{"compound": "rhombohedral Mg₄CePtAg₂", "space_group": "R3̄m", "system": "uniaxial strain ∥ [112̄0]: -1.5%", "method": "PBEsol", "volume [Å³ per atom]": 20.4}